DFT results

With transition-state theory on rev-vdW-DF2//r²SCAN+rVV10, we obtain for (1,3-cyclohexadiene)(p-cymene)ruthenium adsorbed on a full inhibitor layer of (dimethylamino)trimethylsilane (bound by SiMe3(NMe2) + H* → SiC3H9* + C2H7N; 0.7 per nm²) on methylated amorphous SiO2 with 2.8 Si-CH3/nm² and 1.4 OH/nm² (model of SiOCH) (in-plane cell area 1.45 nm²) (remark: not checked against measurements; one patch of a glass that a learned potential made; the slab may have a lower form; with estimated vibrations) an Arrhenius E_des for intact molecular desorption at 250 °C of 0.62 eV, a log10 of the rate constant for non-dissociative desorption in s⁻¹ at 150 °C of 11.5 and a log10 of the rate constant for non-dissociative desorption in s⁻¹ at 250 °C of 13.0.

Calculations on Mo(C6H6)2 adsorbed on a-Si3N4 with 4.3 NH2/nm² and 4.3 NH/nm² (in-plane cell area 1.16 nm²) with transition-state theory on ωB97M-V//r²SCAN+rVV10 (remark: not checked against measurements; a structure isn't fully relaxed; one patch of a glass that a learned potential made; the slab has a lower form) yield an Arrhenius E_des for intact molecular desorption at 250 °C of 0.82 eV, a log10 of the rate constant for non-dissociative desorption in s⁻¹ at 150 °C of 6.9, a log10 of the rate constant for non-dissociative desorption in s⁻¹ at 250 °C of 8.8, a log10 of the rate constant for non-dissociative desorption in s⁻¹ at 350 °C of 10.1 and a log10 of the rate constant for non-dissociative desorption in s⁻¹ at 450 °C of 10.9.

With transition-state theory on rev-vdW-DF2//r²SCAN+rVV10, we obtain for bis(diethylamino)silane adsorbed on bare (111) face of copper (in-plane cell area 1.48 nm²) (remark: this method missed its lab check on desorption) an Arrhenius E_des for intact molecular desorption at 250 °C of 1.17 eV, a log10 of the rate constant for non-dissociative desorption in s⁻¹ at 150 °C of 6.0, a log10 of the rate constant for non-dissociative desorption in s⁻¹ at 250 °C of 8.7, a log10 of the rate constant for non-dissociative desorption in s⁻¹ at 350 °C of 10.5 and a log10 of the rate constant for non-dissociative desorption in s⁻¹ at 450 °C of 11.8.

Calculations on H2O adsorbed on a full inhibitor layer of aniline (bound by aniline → C6H6N* + ½ H2; 2.6 per nm²) on bare (110) face of molybdenum (in-plane cell area 1.54 nm²) with transition-state theory on r²SCAN+rVV10 (remark: this method missed its lab check on layers' densities and losses) yield an Arrhenius E_des for intact molecular desorption at 250 °C of 0.17 eV, a log10 of the prefactor of molecular desorption in s⁻¹ at 250 °C of 13.8, a log10 of the rate constant for non-dissociative desorption in s⁻¹ at 150 °C of 11.8, a log10 of the rate constant for non-dissociative desorption in s⁻¹ at 250 °C of 12.2, a log10 of the rate constant for non-dissociative desorption in s⁻¹ at 350 °C of 12.5 and a log10 of the rate constant for non-dissociative desorption in s⁻¹ at 450 °C of 12.6.

Calculations on HfCl4 adsorbed on a full inhibitor layer of bis(dimethylamino)dimethylsilane (bound by SiMe2(NMe2)2 + H* → SiC4H12N* + C2H7N; 1.8 per nm²), less one molecule per cell, on a-Al2O3 with a surface OH coverage of 7.2 per nm² (in-plane cell area 1.11 nm²) with transition-state theory on rev-vdW-DF2//r²SCAN+rVV10 (remark: not checked against measurements; one patch of a glass that a learned potential made; the slab has a lower form; with estimated vibrations) yield an Arrhenius E_des for intact molecular desorption at 250 °C of 2.17 eV, a log10 of the rate constant for non-dissociative desorption in s⁻¹ at 150 °C of -8.9, a log10 of the rate constant for non-dissociative desorption in s⁻¹ at 250 °C of -3.9 and a log10 of the rate constant for non-dissociative desorption in s⁻¹ at 350 °C of -0.5.

With transition-state theory on rev-vdW-DF2//r²SCAN+rVV10, we obtain for aniline adsorbed on RuO2(110) (clean surface) (in-plane cell area 1.18 nm²) (remark: this method missed its lab check on desorption; its electronic state is in doubt; r2SCAN+rVV10's magnetism here may be an artefact) an Arrhenius E_des for intact molecular desorption at 250 °C of 2.18 eV, a log10 of the rate constant for non-dissociative desorption in s⁻¹ at 150 °C of -7.4, a log10 of the rate constant for non-dissociative desorption in s⁻¹ at 250 °C of -2.4, a log10 of the rate constant for non-dissociative desorption in s⁻¹ at 350 °C of 1.0 and a log10 of the rate constant for non-dissociative desorption in s⁻¹ at 450 °C of 3.4.

With transition-state theory on r²SCAN+rVV10, we obtain for bis(ethylcyclopentadienyl)ruthenium adsorbed on a full inhibitor layer of pyridine (bound by pyridine → C5H4N* + ½ H2; 4.7 per nm²), less one molecule per cell, on bare (110) face of tungsten (in-plane cell area 1.48 nm²) (remark: not checked against measurements; with estimated vibrations) an Arrhenius E_des for intact molecular desorption at 250 °C of 1.19 eV, a log10 of the prefactor of molecular desorption in s⁻¹ at 250 °C of 18.2, a log10 of the rate constant for non-dissociative desorption in s⁻¹ at 150 °C of 4.0, a log10 of the rate constant for non-dissociative desorption in s⁻¹ at 250 °C of 6.8 and a log10 of the rate constant for non-dissociative desorption in s⁻¹ at 350 °C of 8.6.

With transition-state theory on rev-vdW-DF2//r²SCAN+rVV10, we obtain for MoCl5 adsorbed on a full inhibitor layer of aniline (bound by aniline + OH* → C6H6N* + H2O; 3.9 per nm²) on a-Ta2O5 with a surface OH coverage of 4.7 per nm² (in-plane cell area 1.27 nm²) (remark: not checked against measurements; its electronic state is in doubt; one patch of a glass that a learned potential made; the adsorbed precursor is ionized, so this holds only at about one per cell; the slab has a lower form; with estimated vibrations) an Arrhenius E_des for intact molecular desorption at 400 °C of 0.55 eV, a log10 of the rate constant for non-dissociative desorption in s⁻¹ at 250 °C of 11.1, a log10 of the rate constant for non-dissociative desorption in s⁻¹ at 400 °C of 12.3 and a log10 of the rate constant for non-dissociative desorption in s⁻¹ at 550 °C of 13.0.

Calculations on butylphosphonic acid adsorbed on Mo native oxide, modeled as a-MoO3 with 4.1 OH/nm² (in-plane cell area 1.46 nm²) with transition-state theory on rev-vdW-DF2//r²SCAN+rVV10 (remark: not checked against measurements; one patch of a glass that a learned potential made) yield an Arrhenius E_des for intact molecular desorption at 250 °C of 1.59 eV, a log10 of the rate constant for non-dissociative desorption in s⁻¹ at 150 °C of 1.1, a log10 of the rate constant for non-dissociative desorption in s⁻¹ at 250 °C of 4.8, a log10 of the rate constant for non-dissociative desorption in s⁻¹ at 350 °C of 7.2 and a log10 of the rate constant for non-dissociative desorption in s⁻¹ at 450 °C of 9.0.

With transition-state theory on rev-vdW-DF2//r²SCAN+rVV10, we obtain for (cyclopentadienyl)tris(dimethylamido)hafnium adsorbed on a full inhibitor layer of (dimethylamino)trimethylsilane (bound by SiMe3(NMe2) → SiC5H14N* + ½ H2; 1.9 per nm²), less one molecule per cell, on bare (0001) face of ruthenium (in-plane cell area 1.57 nm²) (remark: not checked against measurements; with estimated vibrations) an Arrhenius E_des for intact molecular desorption at 250 °C of 1.78 eV, a log10 of the rate constant for non-dissociative desorption in s⁻¹ at 150 °C of 2.6, a log10 of the rate constant for non-dissociative desorption in s⁻¹ at 250 °C of 6.7 and a log10 of the rate constant for non-dissociative desorption in s⁻¹ at 350 °C of 9.4.

With transition-state theory on optB88-vdW//r²SCAN+rVV10, we obtain for methanesulfonic acid adsorbed on TiN(100) (clean surface) (in-plane cell area 1.16 nm²) (remark: not checked against measurements) an Arrhenius E_des for intact molecular desorption at 250 °C of 0.83 eV, a log10 of the rate constant for non-dissociative desorption in s⁻¹ at 150 °C of 7.1, a log10 of the rate constant for non-dissociative desorption in s⁻¹ at 250 °C of 9.1, a log10 of the rate constant for non-dissociative desorption in s⁻¹ at 350 °C of 10.3 and a log10 of the rate constant for non-dissociative desorption in s⁻¹ at 450 °C of 11.2.

With transition-state theory on ωB97M-V//r²SCAN+rVV10, we obtain for GeH4 adsorbed on amorphous Si2N2O with 1.7 NH2, 3.4 OH and 3.4 NH per nm² (1.18 nm² cell) (remark: not checked against measurements; one patch of a glass that a learned potential made; the slab has a lower form) an Arrhenius E_des for intact molecular desorption at 250 °C of 0.22 eV, a log10 of the rate constant for non-dissociative desorption in s⁻¹ at 150 °C of 11.6, a log10 of the rate constant for non-dissociative desorption in s⁻¹ at 250 °C of 12.1, a log10 of the rate constant for non-dissociative desorption in s⁻¹ at 350 °C of 12.4 and a log10 of the rate constant for non-dissociative desorption in s⁻¹ at 450 °C of 12.6.

Calculations on butanethiol adsorbed on amorphous TiO2 with 4.1 OH per nm² (1.46 nm² cell) with transition-state theory on rev-vdW-DF2//r²SCAN+rVV10 (remark: not checked against measurements; one patch of a glass that a learned potential made) yield an Arrhenius E_des for intact molecular desorption at 250 °C of 0.86 eV, a log10 of the rate constant for non-dissociative desorption in s⁻¹ at 150 °C of 7.3, a log10 of the rate constant for non-dissociative desorption in s⁻¹ at 250 °C of 9.3, a log10 of the rate constant for non-dissociative desorption in s⁻¹ at 350 °C of 10.6 and a log10 of the rate constant for non-dissociative desorption in s⁻¹ at 450 °C of 11.5.

Calculations on (cyclopentadienyl)tris(dimethylamido)zirconium adsorbed on a-HfO2 with a surface OH coverage of 6.7 per nm² (in-plane cell area 1.19 nm²) with transition-state theory on r²SCAN+rVV10 (remark: not checked against measurements; includes a rearrangement of the surface; one patch of a glass that a learned potential made) yield an Arrhenius E_des for intact molecular desorption at 250 °C of 1.66 eV, a log10 of the prefactor of molecular desorption in s⁻¹ at 250 °C of 22.4, a log10 of the rate constant for non-dissociative desorption in s⁻¹ at 150 °C of 2.6, a log10 of the rate constant for non-dissociative desorption in s⁻¹ at 250 °C of 6.4, a log10 of the rate constant for non-dissociative desorption in s⁻¹ at 350 °C of 9.0 and a log10 of the rate constant for non-dissociative desorption in s⁻¹ at 450 °C of 10.8.

Calculations on butanethiol adsorbed on wurtzite CoO(0001) with 5.7 bridging OH per nm² (a model of native cobalt oxide) (in-plane cell area 1.40 nm²) with transition-state theory on rev-vdW-DF2//r²SCAN+rVV10 (remark: not checked against measurements; includes a rearrangement of the surface; this method nearly closes the oxide's gap) yield an Arrhenius E_des for intact molecular desorption at 250 °C of 1.01 eV, a log10 of the rate constant for non-dissociative desorption in s⁻¹ at 150 °C of 5.5, a log10 of the rate constant for non-dissociative desorption in s⁻¹ at 250 °C of 7.8, a log10 of the rate constant for non-dissociative desorption in s⁻¹ at 350 °C of 9.3 and a log10 of the rate constant for non-dissociative desorption in s⁻¹ at 450 °C of 10.4.

Calculations on tricarbonyl(trimethylenemethane)ruthenium adsorbed on a full inhibitor layer of butanal (bound by butanal + H* → C4H9O*; 3.0 per nm²) on hydroxylated monoclinic ZrO2(-111), with 4.5 bridging OH per nm² (1.33 nm² cell) with transition-state theory on ωB97M-V//r²SCAN+rVV10 (remark: not checked against measurements; with estimated vibrations) yield an Arrhenius E_des for intact molecular desorption at 250 °C of 0.56 eV, a log10 of the rate constant for non-dissociative desorption in s⁻¹ at 150 °C of 10.9, a log10 of the rate constant for non-dissociative desorption in s⁻¹ at 250 °C of 12.2 and a log10 of the rate constant for non-dissociative desorption in s⁻¹ at 350 °C of 13.0.

Calculations on MoO2Cl2 adsorbed on a full inhibitor layer of 3-hexyne (bound by hexyne → C6H9* + H*; 2.6 per nm²) on bare TiSi2 (C54) (001) (in-plane cell area 1.57 nm²) with transition-state theory on r²SCAN+rVV10 (remark: not checked against measurements; the slab has a lower form; with estimated vibrations) yield an Arrhenius E_des for intact molecular desorption at 400 °C of 3.12 eV, a log10 of the prefactor of molecular desorption in s⁻¹ at 400 °C of 19.2, a log10 of the rate constant for non-dissociative desorption in s⁻¹ at 250 °C of -10.8, a log10 of the rate constant for non-dissociative desorption in s⁻¹ at 400 °C of -4.1 and a log10 of the rate constant for non-dissociative desorption in s⁻¹ at 550 °C of 0.1.

Calculations on tetrakis(dimethylamido)hafnium adsorbed on a full inhibitor layer of bis(dimethylamino)dimethylsilane (bound by SiMe2(NMe2)2 + H* → SiC4H12N* + C2H7N; 1.4 per nm²) on Cu2O(100) with 5.6 bridging OH/nm² (model of native copper oxide) (in-plane cell area 1.43 nm²) with transition-state theory on HSE06-D3(BJ)//r²SCAN+rVV10 (remark: not checked against measurements; with estimated vibrations) yield an Arrhenius E_des for intact molecular desorption at 250 °C of 0.89 eV, a log10 of the rate constant for non-dissociative desorption in s⁻¹ at 150 °C of 8.4, a log10 of the rate constant for non-dissociative desorption in s⁻¹ at 250 °C of 10.5 and a log10 of the rate constant for non-dissociative desorption in s⁻¹ at 350 °C of 11.9.